Simulation summary

## AlSe2Y3, (001) slab, approximately 13 Å thick, indexed in the ordered unit cell, with Sc on the outermost Y sites
HSE06 results
density of states within about 0.2 eV of the Fermi level: 0.150 states/eV per atom

## Mo2SSe2Te (Cm), sheet, 2 layers
HSE06+D3 results
remark: doubtful
ionization potential: 5.76 eV

## rhombohedral Br6MnNa2Sn (R3), point defect Br_Sn^{0}, simulation box of 40 atoms
PBEsol results
net spin moment of the cell: 17 μB
largest spin moment on one atom: 4.333 μB

## orthorhombic CoCuMgO4 (Imma), point defect V_O^{0} (3-fold site), simulation box of 28 atoms
r2SCAN results
remark: doubtful
computed gap between filled and empty levels: 0.079 eV